Experimentally, ZrV2O7 (Pa-3) has a density of 3.0223 g/cm³ (cubic, ceramic, 300 K, XRD Rietveld refinement). According to r2SCAN+U, ZrV2O7 [Pa-3] has a density of 2.86 g/cm³ and an energy above competing phases of -33 meV/atom.
According to anisotropic Eliashberg theory in r2SCAN, MoAlB MAB phase [Cmcm] has a superconducting temperature by anisotropic Eliashberg theory in r2SCAN, with any correction for spin-orbit coupling of 0.0 K.
According to r2SCAN+rVV10, CuAl2Se4 [I-4] has a density of 4.44 g/cm³, an energy above competing phases of 55 meV/atom, a cohesive energy of 3.93 eV/atom and a states at Fermi level of 0.64 per eV per atom.
According to self-consistent phonons (a learned potential corrected by r2SCAN, on DFT's structure as the potential relaxed it when warm), Mg₃NZn [Pm3̄m] (temperature: 300) has a lowest static frequency in the superlattice at 300 K by SCPH in a potential corrected to r2SCAN of 76 cm⁻¹, a static frequency of the softest mode that doubles the cell at 300 K by SCPH in a potential corrected to r2SCAN of 85 cm⁻¹, a static frequency of the lowest optical mode at Γ at 300 K by SCPH in a potential corrected to r2SCAN of 146 cm⁻¹, an anharmonicity σ, with zero-point motion, at 300 K by SCPH in a potential corrected to r2SCAN of 0.24, a volume at 300 K by SCPH in a potential corrected to r2SCAN of 15.59 Å³ per atom and a vibrational free energy at 300 K by SCPH in a potential corrected to r2SCAN of 9.2 meV per atom.
According to a fit to the RPA's screening (on r2SCAN's bands), BaO₄Sn₃ [P6̄2c] has an inverse range of the screening of 1.25 Å⁻¹.
At the r2SCAN level, Hg2PbGeP4 [I-4] shows a formation energy of 0.08 eV per atom.
According to the Bethe-Salpeter equation for an X-ray absorption spectrum (on r2SCAN's bands), matlockite (PbClF) [P4/nmm] has a cross-section at the first peak of the F K edge by the Bethe-Salpeter equation of 2.33 Mb.
According to r2SCAN+U, La₂NiO₆Ti [R3̄] has a calculated band gap of 3.47 eV.